Calculated properties

Crystal; Symmetry; Functional; Elastic modulus c44 [GPa]; Elastic modulus c55 [GPa]; Elastic modulus c66 [GPa]; Elastic modulus c15 [GPa]; Elastic modulus c25 [GPa]; Elastic modulus c35 [GPa]
monoclinic FeCaF5; P21/c, No. 14; r²SCAN+U; 35.9; 24.3; 63.4; 4.3; 8.7; -17.5